Free holes in SnMgSb2 (I-42d, No. 122) was studied in HSE06 with spin–orbit coupling, where its Seebeck coefficient at 600 K (doping 1e+18 per cm³) equals 520 μV/K, its Seebeck coefficient at 600 K (doping 1e+19 per cm³) equals 326 μV/K, its Seebeck coefficient at 600 K (doping 1e+20 per cm³) equals 155 μV/K and its Seebeck coefficient at 600 K (doping 1e+21 per cm³) equals 54 μV/K.
Conduction-band electrons in AlInSe2 (I4/mcm, No. 140) was studied in r²SCAN with spin–orbit coupling (remark: The undoped crystal's own electrons and holes change the coefficient by 10 μV/K or more up to 10²⁰ per cm³ at 300 K, up to 10²⁰ at 600 K and up to 10²⁰ at 900 K, and the second set's often at heavier doping and lower temperature too. Those values, of which some even have their sign reversed, hang on the overlap, and on giving electrons and holes the same relaxation time. r2SCAN can close a real gap. HSE06 gives these bands no gap), where its Seebeck coefficient at 600 K (doping 1e+18 per cm³) equals 0 μV/K, its Seebeck coefficient at 600 K (doping 1e+19 per cm³) equals -1 μV/K, its Seebeck coefficient at 600 K (doping 1e+20 per cm³) equals -9 μV/K and its Seebeck coefficient at 600 K (doping 1e+21 per cm³) equals -13 μV/K.
Free holes in Ag5LaBa2Se6 (C2/m, No. 12) was studied in HSE06 with spin–orbit coupling, where its Seebeck coefficient at 600 K (doping 1e+18 per cm³) equals 565 μV/K, its Seebeck coefficient at 600 K (doping 1e+19 per cm³) equals 369 μV/K, its Seebeck coefficient at 600 K (doping 1e+20 per cm³) equals 189 μV/K and its Seebeck coefficient at 600 K (doping 1e+21 per cm³) equals 81 μV/K.
Within HSE06 with spin–orbit coupling, electrons in Sn2Nb2O7 (C2/m) is found to have a Seebeck coefficient at 600 K (doping 1e+18 per cm³) of -721 μV/K, a Seebeck coefficient at 600 K (doping 1e+19 per cm³) of -523 μV/K, a Seebeck coefficient at 600 K (doping 1e+20 per cm³) of -329 μV/K and a Seebeck coefficient at 600 K (doping 1e+21 per cm³) of -160 μV/K.
Within HSE06 with spin–orbit coupling, conduction-band electrons in Al2MgSe4 (R-3m, No. 166) is found to have a Seebeck coefficient at 600 K (doping 1e+18 per cm³) of -397 μV/K, a Seebeck coefficient at 600 K (doping 1e+19 per cm³) of -215 μV/K, a Seebeck coefficient at 600 K (doping 1e+20 per cm³) of -141 μV/K and a Seebeck coefficient at 600 K (doping 1e+21 per cm³) of -96 μV/K.
Conduction-band electrons in Ba7PdB6O18 (R-3, No. 148) was studied in HSE06 with spin–orbit coupling (remark: The electrons are so heavy that they may hop rather than move in bands, which the calculation assumes), where its Seebeck coefficient at 600 K (doping 1e+18 per cm³) equals -782 μV/K, its Seebeck coefficient at 600 K (doping 1e+19 per cm³) equals -584 μV/K, its Seebeck coefficient at 600 K (doping 1e+20 per cm³) equals -385 μV/K and its Seebeck coefficient at 600 K (doping 1e+21 per cm³) equals -177 μV/K.
Conduction-band electrons in ReBa2LiN4 (P2_1/m, No. 11) was studied in HSE06 with spin–orbit coupling, where its Seebeck coefficient at 600 K (doping 1e+18 per cm³) equals -568 μV/K, its Seebeck coefficient at 600 K (doping 1e+19 per cm³) equals -371 μV/K, its Seebeck coefficient at 600 K (doping 1e+20 per cm³) equals -182 μV/K and its Seebeck coefficient at 600 K (doping 1e+21 per cm³) equals -45 μV/K.
Free holes in RbSb4F13 (I4/m, No. 87) was studied in HSE06 with spin–orbit coupling (remark: The holes are so heavy that they may hop rather than move in bands, which the calculation assumes), where its Seebeck coefficient at 600 K (doping 1e+18 per cm³) equals 806 μV/K, its Seebeck coefficient at 600 K (doping 1e+19 per cm³) equals 608 μV/K, its Seebeck coefficient at 600 K (doping 1e+20 per cm³) equals 410 μV/K and its Seebeck coefficient at 600 K (doping 1e+21 per cm³) equals 215 μV/K.
Free holes in CaGe3S4 (Cmcm, No. 63) was studied in HSE06 with spin–orbit coupling, where its Seebeck coefficient at 600 K (doping 1e+18 per cm³) equals 405 μV/K, its Seebeck coefficient at 600 K (doping 1e+19 per cm³) equals 213 μV/K and its Seebeck coefficient at 600 K (doping 1e+20 per cm³) equals 72 μV/K.
Within r²SCAN with spin–orbit coupling, electrons in AgTaF6 (R-3) (remark: The electrons are so heavy that they may hop rather than move in bands, which the calculation assumes) is found to have a Seebeck coefficient at 600 K (doping 1e+18 per cm³) of -823 μV/K, a Seebeck coefficient at 600 K (doping 1e+19 per cm³) of -624 μV/K, a Seebeck coefficient at 600 K (doping 1e+20 per cm³) of -426 μV/K and a Seebeck coefficient at 600 K (doping 1e+21 per cm³) of -227 μV/K.
Free holes in PtCdF6 (R-3, No. 148) was studied in HSE06 with spin–orbit coupling (remark: The holes are so heavy that they may hop rather than move in bands, which the calculation assumes), where its Seebeck coefficient at 600 K (doping 1e+18 per cm³) equals 842 μV/K, its Seebeck coefficient at 600 K (doping 1e+19 per cm³) equals 643 μV/K, its Seebeck coefficient at 600 K (doping 1e+20 per cm³) equals 445 μV/K and its Seebeck coefficient at 600 K (doping 1e+21 per cm³) equals 243 μV/K.
Free holes in BiCa4AsO (I4mm, No. 107) was studied in r²SCAN with spin–orbit coupling, where its Seebeck coefficient at 600 K (doping 1e+18 per cm³) equals 493 μV/K, its Seebeck coefficient at 600 K (doping 1e+19 per cm³) equals 299 μV/K, its Seebeck coefficient at 600 K (doping 1e+20 per cm³) equals 133 μV/K and its Seebeck coefficient at 600 K (doping 1e+21 per cm³) equals 57 μV/K.